r2SCAN gives AlRhO3 (P6_3/mmc) a ΔH_f of -2.1 eV/atom.

r2SCAN gives ScVN2 (I4_1/amd) a ΔH_f of -1.7 eV/atom.

r2SCAN gives antiperovskite Mn3SnN a ΔH_f of -0.3 eV/atom.

r2SCAN+rVV10 predicts that BeSi2Sb2 (R-3m) has a ΔH_f of 0.2 eV/atom.

r2SCAN+U predicts that Fe2ScO2F5 (P2_1/c) has a ΔH_f of -2.9 eV/atom.

r2SCAN predicts that MgZrWN4 (Pnma) (spin-unpolarized) has a ΔH_f of -1.0 eV/atom.

r2SCAN predicts that Al2BN3 (C2) has a ΔH_f of -1.5 eV/atom.

r2SCAN+rVV10 gives ZnNi3S4 (R-3m) a ΔH_f of -0.5 eV/atom.

r2SCAN+U predicts that CoPdTiO6 (P312) has a ΔH_f of -1.5 eV/atom.

r2SCAN predicts that LaY2Bi2SeF (P6_3/mmc) has a ΔH_f of -2.0 eV/atom.

r2SCAN gives La3Mg6Sb7O28 (P-1) a ΔH_f of -2.3 eV/atom.

r2SCAN gives MnP-type PdGe (Pnma) a ΔH_f of -0.4 eV/atom.

r2SCAN+U gives CoGa2O5 (C2/m) a ΔH_f of -1.7 eV/atom.

r2SCAN gives ErMnSi (P4/nmm) a ΔH_f of -0.7 eV/atom.

PBEsol gives Sc2V5Fe4Ni2Sb7 (I-4m2) a ΔH_f of -0.4 eV/atom.

r2SCAN predicts that Mo5Si2 (Pmmm) has a ΔH_f of -0.3 eV/atom.